Compound & Space group & System & Functional & Result \\
\hline
Ge₄Te₅ & P3̄m1 & spin-orbit: if heavy & Eliashberg theory (on r²SCAN's linear response, with PBEsol's spin-orbit correction) & coherence length without defects in r2SCAN, with any correction for spin-orbit coupling 110 nm; spread of the superconducting gap over the Fermi surface in r2SCAN, with any correction for spin-orbit coupling 102 %; product of λ and the phonons' mean square energy in r2SCAN, with any correction for spin-orbit coupling 75 meV² \\
SrPb₂Sn₂ & Cmcm & spin-orbit: if heavy & Eliashberg theory (on r²SCAN's linear response, with PBEsol's spin-orbit correction) & coherence length without defects in r2SCAN, with any correction for spin-orbit coupling 108 nm; spread of the superconducting gap over the Fermi surface in r2SCAN, with any correction for spin-orbit coupling 14 %; product of λ and the phonons' mean square energy in r2SCAN, with any correction for spin-orbit coupling 52 meV² \\
Ti₂Ta₂C₃Cl₂ & P3̄m1 & spin-orbit: if heavy & Eliashberg theory (on r²SCAN's linear response, with PBEsol's spin-orbit correction) & coherence length without defects in r2SCAN, with any correction for spin-orbit coupling 46 nm; spread of the superconducting gap over the Fermi surface in r2SCAN, with any correction for spin-orbit coupling 34 %; product of λ and the phonons' mean square energy in r2SCAN, with any correction for spin-orbit coupling 928 meV² \\
Ti₄NbTe₄ & I4/m & spin-orbit: if heavy & Eliashberg theory (on r²SCAN's linear response, with PBEsol's spin-orbit correction) & coherence length without defects in r2SCAN, with any correction for spin-orbit coupling 515 nm; product of λ and the phonons' mean square energy in r2SCAN, with any correction for spin-orbit coupling 162 meV² \\
Mg₂HfB₆ & P6/mmm & spin-orbit: if heavy & Eliashberg theory (on r²SCAN's linear response, with PBEsol's spin-orbit correction) & coherence length without defects in r2SCAN, with any correction for spin-orbit coupling 491 nm; spread of the superconducting gap over the Fermi surface in r2SCAN, with any correction for spin-orbit coupling 472 %; product of λ and the phonons' mean square energy in r2SCAN, with any correction for spin-orbit coupling 1611 meV² \\
TaNb₂Sn & Ama2 & spin-orbit: if heavy & Eliashberg theory (on r²SCAN's linear response, with PBEsol's spin-orbit correction) & coherence length without defects in r2SCAN, with any correction for spin-orbit coupling 7 nm; spread of the superconducting gap over the Fermi surface in r2SCAN, with any correction for spin-orbit coupling 36 %; product of λ and the phonons' mean square energy in r2SCAN, with any correction for spin-orbit coupling 349 meV² \\
Ba₄MgSb₃O₁₂ & Im3̄m & spin-orbit: if heavy & Eliashberg theory (on r²SCAN's linear response, with PBEsol's spin-orbit correction) & coherence length without defects in r2SCAN, with any correction for spin-orbit coupling 31 nm; spread of the superconducting gap over the Fermi surface in r2SCAN, with any correction for spin-orbit coupling 7 %; product of λ and the phonons' mean square energy in r2SCAN, with any correction for spin-orbit coupling 1264 meV² \\
copper(II) telluride & P3̄m1 & spin-orbit: if heavy & Eliashberg theory (on r²SCAN's linear response, with PBEsol's spin-orbit correction) & coherence length without defects in r2SCAN, with any correction for spin-orbit coupling 2178 nm; product of λ and the phonons' mean square energy in r2SCAN, with any correction for spin-orbit coupling 58 meV² \\
Ti₅NbTe₂ & P4̄m2 & spin-orbit: if heavy & Eliashberg theory (on r²SCAN's linear response, with PBEsol's spin-orbit correction) & coherence length without defects in r2SCAN, with any correction for spin-orbit coupling 20 nm; spread of the superconducting gap over the Fermi surface in r2SCAN, with any correction for spin-orbit coupling 27 %; product of λ and the phonons' mean square energy in r2SCAN, with any correction for spin-orbit coupling 369 meV² \\
ordered ScPd₂Sn₀.₅Ge₀.₅ & P4/mmm & spin-orbit: if heavy & Eliashberg theory (on r²SCAN's linear response, with PBEsol's spin-orbit correction) & coherence length without defects in r2SCAN, with any correction for spin-orbit coupling 78 nm; spread of the superconducting gap over the Fermi surface in r2SCAN, with any correction for spin-orbit coupling 59 %; product of λ and the phonons' mean square energy in r2SCAN, with any correction for spin-orbit coupling 81 meV² \\
W₃B₅ & P6̄2m & spin-orbit: if heavy & Eliashberg theory (on r²SCAN's linear response, with PBEsol's spin-orbit correction) & coherence length without defects in r2SCAN, with any correction for spin-orbit coupling 144 nm; spread of the superconducting gap over the Fermi surface in r2SCAN, with any correction for spin-orbit coupling 69 %; product of λ and the phonons' mean square energy in r2SCAN, with any correction for spin-orbit coupling 1032 meV² \\
ordered Ta₀.₅Nb₀.₅Po₃ & Amm2 & spin-orbit: if heavy & Eliashberg theory (on r²SCAN's linear response, with PBEsol's spin-orbit correction) & coherence length without defects in r2SCAN, with any correction for spin-orbit coupling 175 nm; product of λ and the phonons' mean square energy 91 meV² \\
Ba₂PbBi₂ & Immm & spin-orbit: if heavy & Eliashberg theory (on r²SCAN's linear response, with PBEsol's spin-orbit correction) & coherence length without defects in r2SCAN, with any correction for spin-orbit coupling 283 nm; product of λ and the phonons' mean square energy in r2SCAN, with any correction for spin-orbit coupling 30 meV² \\
Ta₂WC₃ & P6₃/mmc & spin-orbit: if heavy & Eliashberg theory (on r²SCAN's linear response, with PBEsol's spin-orbit correction) & coherence length without defects in r2SCAN, with any correction for spin-orbit coupling 98 nm; spread of the superconducting gap over the Fermi surface in r2SCAN, with any correction for spin-orbit coupling 52 %; product of λ and the phonons' mean square energy in r2SCAN, with any correction for spin-orbit coupling 926 meV² \\
Pd₂AuBe₃ & P3̄m1 & spin-orbit: if heavy & Eliashberg theory (on r²SCAN's linear response, with PBEsol's spin-orbit correction) & coherence length without defects in r2SCAN, with any correction for spin-orbit coupling 348 nm; spread of the superconducting gap over the Fermi surface in r2SCAN, with any correction for spin-orbit coupling 32 %; product of λ and the phonons' mean square energy in r2SCAN, with any correction for spin-orbit coupling 346 meV² \\
CaAuSi3 & I4mm & spin-orbit: if heavy & Eliashberg theory (on r²SCAN's linear response, with PBEsol's spin-orbit correction) & coherence length without defects in r2SCAN, with any correction for spin-orbit coupling 325 nm; spread of the superconducting gap over the Fermi surface in r2SCAN, with any correction for spin-orbit coupling 57 %; product of λ and the phonons' mean square energy in r2SCAN, with any correction for spin-orbit coupling 330 meV² \\
TiTa₃B₈ & P6/mmm & spin-orbit: if heavy & Eliashberg theory (on r²SCAN's linear response, with PBEsol's spin-orbit correction) & coherence length without defects in r2SCAN, with any correction for spin-orbit coupling 233 nm; product of λ and the phonons' mean square energy in r2SCAN, with any correction for spin-orbit coupling 1266 meV² \\
ordered SnSb₀.₅As₀.₅ & R3̄m & spin-orbit: if heavy & Eliashberg theory (on r²SCAN's linear response, with PBEsol's spin-orbit correction) & coherence length without defects in r2SCAN, with any correction for spin-orbit coupling 791 nm; spread of the superconducting gap over the Fermi surface in r2SCAN, with any correction for spin-orbit coupling 21 %; product of λ and the phonons' mean square energy in r2SCAN, with any correction for spin-orbit coupling 86 meV² \\
GeSbTe₃ & R3m & spin-orbit: if heavy & Eliashberg theory (on r²SCAN's linear response, with PBEsol's spin-orbit correction) & coherence length without defects in r2SCAN, with any correction for spin-orbit coupling 440 nm; product of λ and the phonons' mean square energy in r2SCAN, with any correction for spin-orbit coupling 53 meV² \\
ScHf₄MoTc₂O & P4/mmm & spin-orbit: if heavy & Eliashberg theory (on r²SCAN's linear response, with PBEsol's spin-orbit correction) & coherence length without defects in r2SCAN, with any correction for spin-orbit coupling 77 nm; spread of the superconducting gap over the Fermi surface in r2SCAN, with any correction for spin-orbit coupling 66 %; product of λ and the phonons' mean square energy in r2SCAN, with any correction for spin-orbit coupling 244 meV² \\
La₂Rh₅PtB₄ & Pmmm & spin-orbit: if heavy & Eliashberg theory (on r²SCAN's linear response, with PBEsol's spin-orbit correction) & coherence length without defects in r2SCAN, with any correction for spin-orbit coupling 357 nm; spread of the superconducting gap over the Fermi surface in r2SCAN, with any correction for spin-orbit coupling 94 %; product of λ and the phonons' mean square energy in r2SCAN, with any correction for spin-orbit coupling 347 meV² \\
LuZrHgTl₅ & P4/mmm & spin-orbit: if heavy & Eliashberg theory (on r²SCAN's linear response, with PBEsol's spin-orbit correction) & coherence length without defects in r2SCAN, with any correction for spin-orbit coupling 153 nm; spread of the superconducting gap over the Fermi surface in r2SCAN, with any correction for spin-orbit coupling 27 %; product of λ and the phonons' mean square energy 51 meV² \\
V₅WSi₂ & P4̄m2 & spin-orbit: if heavy & Eliashberg theory (on r²SCAN's linear response, with PBEsol's spin-orbit correction) & coherence length without defects in r2SCAN, with any correction for spin-orbit coupling 10 nm; spread of the superconducting gap over the Fermi surface in r2SCAN, with any correction for spin-orbit coupling 30 %; product of λ and the phonons' mean square energy in r2SCAN, with any correction for spin-orbit coupling 656 meV² \\
TiNb4W2Zn & P4mm & spin-orbit: if heavy & Eliashberg theory (on r²SCAN's linear response, with PBEsol's spin-orbit correction) & coherence length without defects in r2SCAN, with any correction for spin-orbit coupling 72 nm; spread of the superconducting gap over the Fermi surface in r2SCAN, with any correction for spin-orbit coupling 51 %; product of λ and the phonons' mean square energy in r2SCAN, with any correction for spin-orbit coupling 241 meV² \\